First-principles data

Task: estimate the transition-state theory on optB88-vdW//r²SCAN+rVV10 (no better than guessing on published processes) result for the initial uptake of (cyclopentadienyl)tris(dimethylamido)hafnium with no inhibitor on bare Cu(111) versus 4H-SiC(0001), with one H on each top Si atom (precursor at 10 Pa) (remark: r2SCAN+rVV10 missed its lab check on sticking probabilities; first steps on ideal surfaces, not a film's selectivity; this approach missed its lab check on selectivity; uptake on Cu(111) may be too high; uptake on H-terminated SiC is rough).
Answer: log10(r(Cu(111))/r(H-terminated SiC)) at 150 °C 20.8, log10(r(Cu(111))/r(H-terminated SiC)) at 250 °C 17.7 and log10(r(Cu(111))/r(H-terminated SiC)) at 350 °C 15.2